D019 Fe3Ge (space group P63/mmc), Pd substituting for Ge, 1 in 6; PBEsol+DMFT; largest lasting moment of a d shell in the paramagnet: 1.779 μB; largest instantaneous moment of a d shell: 2.339 μB
GdPd₄In intermetallic (space group F4̄3m, #216); HSE06; magnetic moment: 1.18 μB per atom
Cr₈Ru₅ intermetallic, thin film exposing the (101̄1) face, ~8 Å thick, outermost Cr replaced by Fe; PBEsol; magnetic moment: 0.14 μB per atom
HfMo₂S₆ (hafnium molybdenum sulfide) (space group P3̄1m, #162); r2SCAN+D3(BJ); density: 5.512 g/cm³; mean distance to the nearest neighbour: 2.442 Å; lattice constant a: 5.784 Å; lattice constant c: 5.852 Å; mean distance from Mo to its 6 nearest neighbours: 2.437 Å
CdHgZn2Te4 (space group Cm), Al substituting for Hg, 1 in 4; HSE06 (remark: doubtful); substitution energy: 0.58 eV
SrLa₂Ag intermetallic (space group P4mm, #99); PBEsol; density of states within about 0.4 eV of the Fermi level: 1.165 states/eV per atom
Ga7AlSiAs7 (space group P1), close pair; HSE06 (remark: doubtful: it includes the strain energy of another functional's geometry); interaction energy of the pair (negative for attraction): -0.086 eV
Y2ScGa6 (space group P6/mmm), (10-10) surface, 12.7 Å film; LDA (remark: doubtful: it includes the strain energy of another functional's geometry); surface energy: 1.37 J/m²
Mn₆Co₅Ga intermetallic (space group Cmmm, #65), (010) slab, 18.1 Å thick film; PBEsol; surface energy: 2.75 J/m²
t-hafnium dioxide, Er(Hf), 1 out of 8; PET-OMat-S+D3(BJ) (machine-learned potential); substitution energy: 2.02 eV
LaLuO3 (space group P3m1); r2SCAN; theoretical smallest direct gap: 4.840 eV; vs experiment: LaLuO3 (perovskite, Pnma): optical gap = 5.6 eV
half-Heusler TiIrAs (space group F-43m); r2SCAN; formation energy: -0.97 eV per atom
CdCo2F6 (space group P-31m); r2SCAN+rVV10 (remark: doubtful: it includes the strain energy of another functional's geometry); formation energy: -2.32 eV per atom
K₂CdPbO₄ (potassium cadmium lead oxide) (space group P2/m, #10); r2SCAN; bulk modulus: 85 GPa
Mg₆AuBi₂ intermetallic (space group P6̄2m, #189), Bi(Mg)⁰ (10-fold site), 27 atoms/cell; vdW-DF-C09; density of states within about 0.4 eV of the Fermi level: 0.286 states/eV per atom
Cu₄La₄O₄SSe₃ (space group P4mm, #99), V(Se)⁰ (site 2 of 2), 32-atom cell, chemical potentials of the pure elements; PET-MAD-S 1.6 (machine-learned potential); formation energy: 3.16 eV